Calculated properties

* 4H-tin(IV) selenide, 2D slab, 5 ML: PBE+D3(BJ) (remark: doubtful) electron affinity (EA) 5.40 eV [measured: SnSe2 (P-3m1): electron affinity = 5.18 eV (n-type)]